Calculations on the (100) surface of AgHg₂AlSe₄ (I-42m, #121) (15.0 Å slab) with LDA yield a calculated smallest direct gap of 0.668 eV.
Calculations on the (001) surface of AuHf (P4/nmm, #129) (6.3 Å slab) with PET-MAD-S 1.6 (machine-learned potential) yield a surface energy of 2.79 J/m².
Calculations on a neutral vacant Rh site (site 2 of 3) in Y₄Rh₃Pd (P4/mmm, #123) (32 atoms per supercell) with PBEsol yield a density of states within about 0.4 eV of the Fermi level of 0.549 states/eV per atom.
Calculations on the (001) surface of LiAs (P21/c) (9.4 Å film) with LDA yield an ionization potential of 4.14 eV.
With r2SCAN, we obtain for a Ga-for-W substitution in HfWSi (Pnma, #62) (sublattice concentration 1/8) a substitution energy of 1.19 eV.
Calculations on the (010) surface of copper(II) molybdate-III (4.8 Å slab) with HSE06 (remark: not the ground state; doubtful: two programs disagree under PBEsol) yield a largest spin moment on one atom of 0.776 μB.
With HSE06, we obtain for Mg₂InCr₃S₈ (R-3m, #166) (remark: not the ground state) a calculated widest gap near the Fermi level of 2.237 eV, a calculated gap between filled and empty levels of 2.237 eV and a largest spin moment on one atom of 2.992 μB.
With HSE06, we obtain for the (110) surface of Sc₄Rh₅In (P4/mmm, #123) (4.5 Å slab) a work function of 4.18 eV.
Calculations on the (010) surface of ordered NbAs₀.₅P₀.₅ (Imm2, #44) (15.3 Å slab) with PET-OMat-S (machine-learned potential) yield a surface energy of 2.19 J/m².
Calculations on Si substituting for Sn in IrSn (P-3m1) (1 in 18) with r2SCAN+D3(BJ)+SOC yield a density of states within about 0.4 eV of the Fermi level of 0.410 states/eV per atom.
With PET-OMAD-S (machine-learned potential), we obtain for TaNbS₅ (C2, #5) a transverse speed of sound in a polycrystal of 2.407 km/s and an elastic Debye temperature of 290.2 K.
With r2SCAN, we obtain for the (101) surface of Pd₄Bi₃ (I4/mmm, #139) (3.5 Å slab) a surface energy of 0.69 J/m².
With optB88-vdW, we obtain for the (100) surface of K₂PdS₂ (Immm, #71) (7.2 Å slab) (remark: doubtful: it includes the strain energy of another functional's geometry) a surface energy of 0.95 J/m².
Calculations on Pd6InSb (I4/mmm) with r2SCAN yield a density of 11.13 g/cm³, a mean distance to the nearest neighbour of 2.782 Å, a lattice constant a of 4.795 Å, a lattice constant c of 11.35 Å and a mean distance from Pd to its 10 nearest neighbours of 2.798 Å.
With PBEsol, we obtain for Pb substituting for Al (8-fold site) in RuRh2Al3 (P4/mmm) (1 in 12) a density of states within about 0.4 eV of the Fermi level of 0.297 states/eV per atom.
Calculations on Br substituting for S (site 2 of 4) in ZrSn3S6Te2 (Cm) (1 in 12) with HSE06 yield a density of states within about 0.4 eV of the Fermi level of 0.155 states/eV per atom.
With HSE06, we obtain for the (010) surface of strontium zirconium selenide (SrZrSe₃) (Pnma, #62) (7.9 Å slab) a calculated smallest direct gap of 2.165 eV.
Calculations on a neutral vacant Zn site (next to 1 Se and 3 Te) in Cd₅Zn₂Se₃Te₄ (R3m, #160) (vs. pure elements, 42 atoms/cell) with MACE-MPA-0 (machine-learned potential) yield a defect formation energy of 1.86 eV.
Calculations on a Cd-for-Pd substitution in SrMgPdGe₂ (I-4m2, #119) (sublattice concentration 1/5) with HSE12 yield a density of states within about 0.4 eV of the Fermi level of 0.206 states/eV per atom.
Calculations on a neutral In-on-Zn antisite in La₂ZnIn (P4/mmm, #123) (vs. pure elements, 32 atoms/cell) with MACE-MPA-0 (machine-learned potential) yield a defect formation energy of -0.28 eV.
Calculations on the (001) surface of Sr2SnS3 (C2/c) (7.9 Å film) with HSEsol yield a calculated band gap of 2.70 eV.
Calculations on the (110) surface of α-iron (9.9 Å slab) with PBEsol yield a net moment of 2.26 μB per atom.
With vdW-DF3-opt2, we obtain for the (110) surface of InAlBP₃ (Pmn2₁, #31) (10.5 Å slab) (remark: doubtful: it includes the strain energy of another functional's geometry) a surface energy of 1.03 J/m².
With MACE-MPA-0 (machine-learned potential), we obtain for the (010) surface of LaTaN₂O (P2₁/m, #11) (5.8 Å slab) a surface energy of 1.13 J/m².
Calculations on the (11-20) surface of Ti4CuAl3 (R3m) (7.1 Å film) with HSE03 (remark: doubtful: it includes the strain energy of another functional's geometry) yield a surface energy of 1.65 J/m².
Calculations on a neutral Al-on-Ti antisite in ScTi₂Al₄ (I4/mmm, #139) (28 atoms per supercell) with HSE06 yield a density of states within about 0.4 eV of the Fermi level of 0.555 states/eV per atom.
With PBEsol, we obtain for an ultrathin sheet of W₂ReMoS₆Se₂ a density of states within about 0.4 eV of the Fermi level of 0.288 states/eV per atom and an energy of mixing from WMoS3Se and WReS3Se as such sheets of 3.497 meV/atom.
With vdW-DF-cx, we obtain for the (101) surface of LaRu₂P₂ (I4/mmm, #139) (7.5 Å slab) (remark: doubtful: it includes the strain energy of another functional's geometry) a surface energy of 1.97 J/m².
With r2SCAN, we obtain for an In-for-Al substitution (11-fold site) in Ba₇Al₁₃ (P-3m1, #164) (sublattice concentration 1/26) a lattice constant a of 6.065 Å, a lattice constant c of 17.27 Å, a mean distance from the doped site to its 11 nearest neighbours of 3.255 Å and a change in volume per atom of 0.727 %.
With vdW-DF-cx, we obtain for a W-for-Nb substitution in K₃Ta₂NbO₉ (Cmmm, #65) (sublattice concentration 1/4) a calculated widest gap near the Fermi level of 1.895 eV and a calculated gap between filled and empty levels of 0.000 eV.
With r2SCAN, we obtain for a neutral In-on-Ag antisite (site 3 of 6) in Ag15InSn4 (P4/mmm) (40-atom cell) a density of states within about 0.4 eV of the Fermi level of 0.307 states/eV per atom.
With HSE12s, we obtain for the (010) surface of cementite-type Cr₃C (13.2 Å slab) a calculated band gap of 0.00 eV.